[HSE06+D3] α-perfluoromethane (C2/c, monoclinic): lowest optical phonon at the zone centre (negative if imaginary) = 36.34 cm⁻¹
[r2SCAN] cubic Ba₂AlVO₆ (Fm-3m, cubic): lowest optical phonon at the zone centre (negative if imaginary) = 149.2 cm⁻¹
[rev-vdW-DF2] cubic antiperovskite Ca₃GeO: lowest optical phonon at the zone centre (negative if imaginary) = 106.8 cm⁻¹
[PET-OMat-S (machine-learned potential)] trigonal In₂NAs (P3m1, trigonal): lowest optical phonon at the zone centre (negative if imaginary) = 23.05 cm⁻¹
[rVV10] rhombohedral ordered Hf₀.₂₅Zr₀.₇₅Br₂ (R3m, rhombohedral): lowest optical phonon at the zone centre (negative if imaginary) = 88.13 cm⁻¹
[HSE06] trigonal ordered Si₀.₅Ge₀.₂₅Sn₀.₂₅ (P3m1, trigonal): lowest optical phonon at the zone centre (negative if imaginary) = 49.45 cm⁻¹
[PBEsol] monoclinic CoAlSi (P2₁/m, monoclinic), at a pressure of 3 GPa: lowest optical phonon at the zone centre (negative if imaginary) = 182.4 cm⁻¹
[r2SCAN] NaLiGa2S4 (I-4): lowest optical phonon at the zone centre (negative if imaginary) = 105.0 cm⁻¹, mean electronic relative permittivity = 4.373, long-wavelength refractive index (mean over directions) = 2.091, birefringence (extraordinary less ordinary index) = 0.032
[r²SCAN+rVV10] monoclinic ruthenium tribromide (C2/m, monoclinic): lowest optical phonon at the zone centre (negative if imaginary) = 66.12 cm⁻¹
[vdW-DF-C09] Cu2HgPbS4 (I-42m): lowest optical phonon at the zone centre (negative if imaginary) = 35.95 cm⁻¹
[r²SCAN+D3(BJ)] trigonal ordered W₀.₅Mo₀.₅S₁.₅Se₀.₅ (P3m1, trigonal), [0001] axis strained uniaxially by +3.6%: lowest optical phonon at the zone centre (negative if imaginary) = 21.77 cm⁻¹
[Stillinger-Weber (force field)] monoclinic Cd₃Zn₃S₂Te₄ (Cm, monoclinic): lowest optical phonon at the zone centre (negative if imaginary) = 50.19 cm⁻¹
[PBEsol] antiperovskite Ca₃SnO, -4.5% [111] uniaxial strain, lateral dimensions fixed: lowest optical phonon at the zone centre (negative if imaginary) = 115.7 cm⁻¹
[PBEsol] SiO2 (R32), at 20 GPa: lowest optical phonon at the zone centre (negative if imaginary) = -147.9 cm⁻¹
[PBEsol] orthorhombic InSnF₅ (Immm, orthorhombic), biaxially strained by +1.5% in the (001) plane: lowest optical phonon at the zone centre (negative if imaginary) = 19.14 cm⁻¹, mean electronic relative permittivity = 2.779, long-wavelength refractive index (mean over directions) = 1.667
[MACE-MPA-0 (machine-learned potential)] cubic Os₃Al (Fm-3m, cubic): lowest optical phonon at the zone centre (negative if imaginary) = 74.93 cm⁻¹
[SevenNet-l3i5 (machine-learned potential)] hexagonal Ni₆CoSb (P-6m2, hexagonal): lowest optical phonon at the zone centre (negative if imaginary) = 98.90 cm⁻¹
[MACE-MPA-0 (machine-learned potential)] CaHfSb2 (R3m), on the lattice of CaTiSb2: lowest optical phonon at the zone centre (negative if imaginary) = 111.7 cm⁻¹
[HSE06] hexagonal molybdenum monophosphide (P-6m2, hexagonal), biaxially strained by +1% in the (11-20) plane: lowest optical phonon at the zone centre (negative if imaginary) = 408.2 cm⁻¹
[PBEsol] SrAgGe3 (I4mm): lowest optical phonon at the zone centre (negative if imaginary) = 71.72 cm⁻¹
[r2SCAN] rhombohedral BaIn₂PbO₆ (R-3, rhombohedral): lowest optical phonon at the zone centre (negative if imaginary) = 68.54 cm⁻¹
[PBEsol] cubic Be₂RuH₆ (Fm-3m, cubic): lowest optical phonon at the zone centre (negative if imaginary) = -683.8 cm⁻¹, mean electronic relative permittivity = 7.953, long-wavelength refractive index (mean over directions) = 2.820, birefringence (extraordinary less ordinary index) = 0.000
[MACE-MPA-0 (machine-learned potential)] monoclinic ordered BaLuAgSe₀.₅S₂.₅ (Cm, monoclinic): lowest optical phonon at the zone centre (negative if imaginary) = 11.04 cm⁻¹
[r2SCAN] orthorhombic V₆B₃C (Amm2, orthorhombic), constrained to the Mo₆B₃C lattice: lowest optical phonon at the zone centre (negative if imaginary) = 189.6 cm⁻¹
[r²SCAN+D3(BJ)] InGaO2 (P3m1): lowest optical phonon at the zone centre (negative if imaginary) = 47.01 cm⁻¹
[r2SCAN] Ga3Al3P2Sb4 (P3m1), +1.5% uniaxial strain along [11-20]: lowest optical phonon at the zone centre (negative if imaginary) = 32.89 cm⁻¹
[LDA] orthorhombic hydrogen fluoride (Cmc2₁, orthorhombic), at a pressure of 1 GPa (remark: doubtful): lowest optical phonon at the zone centre (negative if imaginary) = 29.77 cm⁻¹
[PBEsol] trigonal Fe₅Ge (P-3m1, trigonal): lowest optical phonon at the zone centre (negative if imaginary) = 168.8 cm⁻¹
[PBEsol] monoclinic Sr₂CAs₂ClBr (Cm, monoclinic): lowest optical phonon at the zone centre (negative if imaginary) = 32.59 cm⁻¹
[PBEsol] monoclinic Te₂SeSO₈ (Cm, monoclinic), biaxially strained by +2% in the (010) plane: lowest optical phonon at the zone centre (negative if imaginary) = -56.48 cm⁻¹, mean electronic relative permittivity = 4.608, long-wavelength refractive index (mean over directions) = 2.147
[PET-OMat-S (machine-learned potential)] tetragonal YCo₂P₂ (I4/mmm, tetragonal): lowest optical phonon at the zone centre (negative if imaginary) = 167.8 cm⁻¹
[PBEsol] orthorhombic TiIrCu (Cmcm, orthorhombic): lowest optical phonon at the zone centre (negative if imaginary) = 47.75 cm⁻¹